According to r2SCAN+rVV10, triclinic C10H23NOZn [P-1] has a mean Bader basin volume (N) of 8.8 Å³, a mean Bader basin volume (H) of 6.9 Å³, a mean Bader basin volume (Zn) of 12.7 Å³, a mean Bader basin volume (C) of 8.7 Å³ and a mean Bader basin volume (O) of 12.4 Å³.
According to r2SCAN+rVV10, La2SbN [P4/nmm] has a mean Bader basin volume (La) of 22.5 Å³, a mean Bader basin volume (Sb) of 47.2 Å³ and a mean Bader basin volume (N) of 15.1 Å³.
At the DFT (r2SCAN) level, cubic MnFePtAl [F-43m] shows a mean Bader basin volume (Mn) of 10.5 Å³, a mean Bader basin volume (Fe) of 13.7 Å³, a mean Bader basin volume (Pt) of 24.3 Å³ and a mean Bader basin volume (Al) of 6.1 Å³.
At the DFT (r2SCAN) level, Pt2B [P63/mmc] shows a mean Bader basin volume (Pt) of 16.3 Å³ and a mean Bader basin volume (B) of 5.7 Å³.
At the DFT (r2SCAN) level, cubic MoSI [F-43m] shows a mean Bader basin volume (Mo) of 14.0 Å³, a mean Bader basin volume (S) of 24.2 Å³ and a mean Bader basin volume (I) of 33.6 Å³.
According to DFT (r2SCAN), Ba2Ag2Ga [C2/m] has a mean Bader basin volume (Ba) of 31.9 Å³, a mean Bader basin volume (Ag) of 34.3 Å³ and a mean Bader basin volume (Ga) of 29.8 Å³.
According to DFT (r2SCAN), orthorhombic Au2SnP2 [Cmcm] has a mean Bader basin volume (Au) of 23.5 Å³, a mean Bader basin volume (Sn) of 24.5 Å³ and a mean Bader basin volume (P) of 15.9 Å³.
According to DFT (r2SCAN), triclinic SrHgAs2O7 [P-1] has a mean Bader basin volume (Sr) of 17.1 Å³, a mean Bader basin volume (Hg) of 18.0 Å³, a mean Bader basin volume (As) of 7.7 Å³ and a mean Bader basin volume (O) of 14.9 Å³.
According to DFT (r2SCAN), Hf3ZnAl3 [C2/m] has a mean Bader basin volume (Hf) of 17.4 Å³, a mean Bader basin volume (Zn) of 20.8 Å³ and a mean Bader basin volume (Al) of 17.8 Å³.
According to DFT (r2SCAN), Sr-åkermanite (strontium magnesium disilicate) [P-421m] has a mean Bader basin volume (Sr) of 17.1 Å³, a mean Bader basin volume (Mg) of 5.0 Å³, a mean Bader basin volume (Si) of 2.9 Å³ and a mean Bader basin volume (O) of 17.3 Å³.
According to r2SCAN+rVV10, orthorhombic Ge2AsTe3 [Immm] has a mean Bader basin volume (Ge) of 20.1 Å³, a mean Bader basin volume (As) of 22.2 Å³ and a mean Bader basin volume (Te) of 30.4 Å³.
According to r2SCAN+U, orthorhombic Co2(SeO3)F2 [Pnma] has a mean Bader basin volume (Co) of 9.4 Å³, a mean Bader basin volume (Se) of 14.3 Å³, a mean Bader basin volume (O) of 13.1 Å³ and a mean Bader basin volume (F) of 12.5 Å³.
At the DFT (r2SCAN) level, Mg2PtBi [P4/mmm] shows a mean Bader basin volume (Mg) of 6.5 Å³, a mean Bader basin volume (Pt) of 33.5 Å³ and a mean Bader basin volume (Bi) of 37.5 Å³.
At the DFT (r2SCAN) level, orthorhombic Sr2CuSn3 [Fmmm] shows a mean Bader basin volume (Sr) of 21.5 Å³, a mean Bader basin volume (Cu) of 23.0 Å³ and a mean Bader basin volume (Sn) of 37.3 Å³.
According to r2SCAN+rVV10, orthorhombic RbTl2PbBr5 [Immm] has a mean Bader basin volume (Rb) of 34.7 Å³, a mean Bader basin volume (Tl) of 34.4 Å³, a mean Bader basin volume (Pb) of 23.3 Å³ and a mean Bader basin volume (Br) of 42.2 Å³.
According to r2SCAN+rVV10, monoclinic Ba2GeS5 [Cm] has a mean Bader basin volume (Ba) of 27.1 Å³, a mean Bader basin volume (Ge) of 13.1 Å³ and a mean Bader basin volume (S) of 29.6 Å³.
According to DFT (r2SCAN), cubic ordered Hf0.5Ti0.5V2 [F-43m] has a mean Bader basin volume (Hf) of 16.9 Å³, a mean Bader basin volume (Ti) of 12.3 Å³ and a mean Bader basin volume (V) of 16.8 Å³.
According to DFT (r2SCAN), tetragonal SrScPd2 [P4/mmm] has a mean Bader basin volume (Sr) of 19.0 Å³, a mean Bader basin volume (Sc) of 11.1 Å³ and a mean Bader basin volume (Pd) of 27.7 Å³.
According to DFT (r2SCAN), NbAl [P4/mmm] has a mean Bader basin volume (Nb) of 18.2 Å³ and a mean Bader basin volume (Al) of 15.2 Å³.
At the DFT (r2SCAN) level, Zr3Rh [Cmcm] shows a mean Bader basin volume (Zr) of 19.5 Å³ and a mean Bader basin volume (Rh) of 25.1 Å³.
At the DFT (r2SCAN) level, rhombohedral MnPd3Pt3 [R-3] shows a mean Bader basin volume (Mn) of 10.2 Å³, a mean Bader basin volume (Pd) of 14.8 Å³ and a mean Bader basin volume (Pt) of 16.8 Å³.
According to DFT (r2SCAN), orthorhombic TaNiAu [Imm2] has a mean Bader basin volume (Ta) of 13.5 Å³, a mean Bader basin volume (Ni) of 12.6 Å³ and a mean Bader basin volume (Au) of 18.9 Å³.
At the r2SCAN+U level, double perovskite Sm2NiMnO6 shows a mean Bader basin volume (Sm) of 14.5 Å³, a mean Bader basin volume (Ni) of 8.2 Å³, a mean Bader basin volume (Mn) of 6.5 Å³ and a mean Bader basin volume (O) of 11.4 Å³.
At the DFT (r2SCAN) level, hexagonal Ca3PtAl3Si2 [P-62m] shows a mean Bader basin volume (Ca) of 13.2 Å³, a mean Bader basin volume (Pt) of 38.1 Å³, a mean Bader basin volume (Al) of 11.7 Å³ and a mean Bader basin volume (Si) of 33.1 Å³.
At the r2SCAN+rVV10 level, trigonal TaNbCS2 [P3m1] shows a mean Bader basin volume (Ta) of 11.3 Å³, a mean Bader basin volume (Nb) of 11.4 Å³, a mean Bader basin volume (C) of 11.9 Å³ and a mean Bader basin volume (S) of 22.8 Å³.
According to DFT (r2SCAN), orthorhombic Mg3Zn2Ga [Cmmm] has a mean Bader basin volume (Mg) of 6.5 Å³, a mean Bader basin volume (Zn) of 28.2 Å³ and a mean Bader basin volume (Ga) of 30.9 Å³.
At the DFT (r2SCAN) level, hexagonal NiCu15 [P-6m2] shows a mean Bader basin volume (Ni) of 11.6 Å³ and a mean Bader basin volume (Cu) of 11.4 Å³.
At the DFT (r2SCAN) level, orthorhombic Mg3Pd2Au3 [Pmmm] shows a mean Bader basin volume (Mg) of 5.6 Å³, a mean Bader basin volume (Pd) of 21.8 Å³ and a mean Bader basin volume (Au) of 23.8 Å³.
At the DFT (r2SCAN) level, tetragonal RhCu5Au2 [I4/mmm] shows a mean Bader basin volume (Rh) of 15.9 Å³, a mean Bader basin volume (Cu) of 11.2 Å³ and a mean Bader basin volume (Au) of 17.4 Å³.
At the r2SCAN+rVV10 level, C13H8BrNOS [P21] shows a mean Bader basin volume (C) of 10.5 Å³, a mean Bader basin volume (H) of 6.1 Å³, a mean Bader basin volume (O) of 17.8 Å³, a mean Bader basin volume (N) of 16.4 Å³, a mean Bader basin volume (S) of 14.5 Å³ and a mean Bader basin volume (Br) of 36.5 Å³.
According to DFT (r2SCAN), tetragonal Sr2In5Sn [I4mm] has a mean Bader basin volume (Sr) of 21.1 Å³, a mean Bader basin volume (In) of 31.9 Å³ and a mean Bader basin volume (Sn) of 37.6 Å³.
At the DFT (r2SCAN) level, CaNiCu [Cm] shows a mean Bader basin volume (Ca) of 14.4 Å³, a mean Bader basin volume (Ni) of 20.4 Å³ and a mean Bader basin volume (Cu) of 19.8 Å³.